Computed values

Formula  System  Theory  Remark  Result
oxygen vacancy near the SiO$_2$/GaN(1$\bar{1}$00) interface  at a depth of 1.5 Å in amorphous SiO$_2$ from interface 1, 2-fold coordinated by Si  TASK  one site in one model; one charge is only metastable; the defect moves or rebonds away from this site; a nearby site is lower; a lower state of another sort isn't counted; the same calculation in HSE06 missed its lab check  transition level above valence band of GaN (+2/+1) 3.90 eV
V_N–O complex near the Si$_3$N$_4$/polar GaN interface  interface 1, GaN (0001) (Ga face)/amorphous Si$_3$N$_4$, d = 1.5 Å into the Si$_3$N$_4$  HSE06 hybrid DFT  one site in one model; a metastable level; the defect moves or rebonds away from this site; this method missed its lab check  transition level above valence band of GaN (+1/0) 3.17 eV
near-interface V_Ga at Al$_2$SiO$_5$/GaN(0001)  depth 3.5 Å in the GaN, Ga-polar (0001) face against Al$_2$SiO$_5$, interface 1  TASK  one site in one model; a metastable level in HSE06; the same calculation in HSE06 missed its lab check  transition level above valence band of GaN (0/-1) 0.98 eV; transition level above valence band of GaN (-1/-2) 1.36 eV
Ga replacing Al near the interface between an Al$_2$O$_3$ overlayer and GaN(0001)  1.1 Å inside the a-Al$_2$O$_3$ layer, measured from interface 2 with the N-face (000$\bar{1}$) of GaN, site bonded to 1 N atoms and 4 O atoms  r2SCAN meta-GGA  one site in one model; one charge is only metastable; the same calculation in HSE06 missed its lab check  transition level above valence band of GaN (+1/0) -0.54 eV